First-principles data

Formula & Symmetry & System & Method & Remark & Result \\
\hline
In$_{2}$O$_{3}$ in the amorphous state & - & O atom (bonded to 4 In; 3.58 Å from the defect) at an O vacancy (charge 0; the missing O was bonded to 4 In; nearest metals In at 1.8 Å, In at 1.9 Å, In at 2.2 Å, In at 2.9 Å and In at 3.5 Å) & DFT-r2SCAN & not checked against measurements; a learned potential made the glass; it may ionize in a larger cell; with the core hole its sign may differ & initial-state O 1s binding energy relative to the average for oxygen in the defect-free film -0.10 eV; O 1s binding energy shift in the initial-state approximation, relative to the same atom without the defect 0.04 eV \\
ordered Hf$_{0.5}$Zr$_{0.5}$O$_{2}$ & Pc, No. 7 & complex formed by scandium at the hafnium position and tantalum at the hafnium position, polar orthorhombic phase, Hf and Zr in alternate (001) planes, charge -1, spin 1/2, about C1 symmetry, nucleus: Zr with 7 O at 2.04 to 2.26 Å, 3.44 Å from the atom with the most spin & r2SCAN on HSE06 geometries & hardly checked against measurements for such a metal; the isotropic part lacks core polarization; in a test radical the isotropic part was over 25% off the all-electron value & Zr-91 spin-dipolar hyperfine constant A$_{dip}$ (A∥ = A$_{iso}$ + 2A_dip) -0.65 MHz \\